DFT results

Formula  Space group  Case  Theory  Remark  Result
Y5CuGa4  P4/mmm  (110) surface, 7.4 Å film  GGA-PBEsol  -  workfunction 3.6 eV
SrCaAuP  Cm  -  GGA-PBEsol  doubtful: it relaxed to a cell whose proportions differ from the given one's by over 8%  incompressibility 33 GPa
(100)-oriented Ta₂NbGa₂ surface  P4/mbm  13.7 Å slab  BEEF-vdW  -  workfunction 4.5 eV
Sc2Si3  Fdd2  (100) surface, 6.7 Å film  GGA-PBEsol  -  E_surf 1.3 J/m2
NbIr  P4/mmm  Sb-for-Ir substitution, substitution level 1/16  r²SCAN  -  density of states N(E) averaged over approximately EF ± 0.4 eV 0.698 states/eV per atom
KMgCl₃ (potassium magnesium chloride)  P4/mbm  Se-for-Cl substitution (4-fold site), substitution level 1/24  OFR2  -  total spin moment ms of the cell 1 μ_B; largest single-site spin moment (m_max) 0.497 μ_B
Mn₄Pt₂CuAg  C222  -  r²SCAN  not the ground state  incompressibility 132 GPa
Co₂AgAl  P6̄m2  -  GGA-PBEsol  -  density of states N(E) averaged over approximately EF ± 0.4 eV 1.146 states/eV per atom; degree of spin polarisation around EF -41.94 %
(112̄0)-oriented LaCu₂P₂ surface  P3̄m1  7.9 Å slab  HSE  -  workfunction 4.0 eV
Hf₂ZrTiO₈  P4̄2m  neutral Zr interstitial, 24-atom host supercell, chemical potentials taken from the elemental phases  SevenNet-0 (machine-learned potential)  -  defect formation enthalpy ΔHf 2.3 eV
(010)-oriented Pb₃SeTe₂ surface  C2/c  13.4 Å slab  HISS  -  calculated minimum vertical band gap 1.571 eV
Ag2Ga2SSe3  C2  -  GGA-PBEsol  -  volume 23 Å^3/atom
Zr4TaC4  I4/m  (100) surface, 3.6 Å film  HSE  -  workfunction 3.1 eV
(110)-oriented Ba₈AuIn₂ surface  C2/m  11.2 Å slab  HSE12s  doubtful: it includes the strain energy of another functional's geometry  E_surf 0.4 J/m2
TiMo₃N₄  P6₃/mmc  -  r²SCAN  -  density of states N(E) averaged over approximately EF ± 0.4 eV 0.444 states/eV per atom
Sc₄InGeC₂  P6̄m2  neutral Ge interstitial, 32-atom supercell  LDA+SOC  -  density of states N(E) averaged over approximately EF ± 0.4 eV 0.359 states/eV per atom
SrMg4  I4/m  (110) surface, 20.3 Å film  r²SCAN  -  workfunction 3.8 eV
MgNi6P4  P-6m2  -  MACE-MPA-0 (machine-learned potential)  -  volume 12 Å^3/atom
CdCN₂ (cadmium cyanamide)  R3̄m  Hf-for-Cd substitution, substitution level 1/8  r²SCAN  -  calculated largest energy gap near the Fermi level 2.417 eV; calculated energy separation between the highest filled and lowest empty states 0.000 eV
Ti₅Ta  P6̄2m  Hf-for-Ta substitution, substitution level 1/6  GGA-PBEsol  -  density of states N(E) averaged over approximately EF ± 0.4 eV 1.399 states/eV per atom
Ti₂Rh₉Cu  P4/mmm  neutral Rh vacancy (site 1 of 4), 48-atom host supercell, chemical potentials taken from the elemental phases  r²SCAN+SOC  doubtful: it includes the strain energy of another functional's geometry  defect formation enthalpy ΔHf 2.0 eV
Tl₂SnF₂Br₃Cl  Cm  -  r²SCAN+rVV10  -  mass density 5.871 g/cm3; ⟨dNN⟩ 2.454 Å; length of lattice vector a 9.067 Å; b 10.08 Å; cell parameter along the c axis 6.814 Å; conventional-cell β 130.2 °
Ti₂Ag  I4/mmm  Na-for-Ag substitution, substitution level 1/9  PET-OMat-S (machine-learned potential)  -  substitution energy E_sub 1.6 eV
WSi₃O₈  C222  -  WC  -  density of states N(E) averaged over approximately EF ± 0.4 eV 0.462 states/eV per atom
Pd6ZnBi  P4/mmm  Pb substituting for Bi, 1 in 4  HSE  -  density of states N(E) averaged over approximately EF ± 0.4 eV 0.500 states/eV per atom
CsCo2S2  I4/mmm  -  GGA-PBEsol  -  length of lattice vector a 3.710 Å; cell parameter along the c axis 13.64 Å; mass density 5.573 g/cm3; ⟨dNN⟩ 2.445 Å; shortest interatomic distance d_min 2.194 Å
Ni (nickel)  -  (001) facet, 12.1 Å slab  GGA-PBEsol  -  magnetic moment 0.6 μ_B/atom
MgAl4O7  C2/c  neutral O vacancy (site 3 of 4), 48-atom cell  HSE  -  maximum host-atom displacement 0.134 Å
Sc4ZrZn  P4/mmm  Ag substituting for Zn, 1 in 4  GGA-PBEsol  -  density of states N(E) averaged over approximately EF ± 0.4 eV 1.356 states/eV per atom
Cr2NiB2  P4/mbm  -  r²SCAN-L  -  density of states N(E) averaged over approximately EF ± 0.4 eV 0.744 states/eV per atom
(110)-oriented Ca₄PdAg surface  P4/mcc  10.4 Å slab  HSE  doubtful: it includes the strain energy of another functional's geometry  E_surf 0.6 J/m2
NaRhSe₂  R3̄m  neutral Rh antisite on the Se site, 28-atom host supercell, chemical potentials taken from the elemental phases  vdW-DF2  doubtful: it includes the strain energy of another functional's geometry  defect formation enthalpy ΔHf 2.5 eV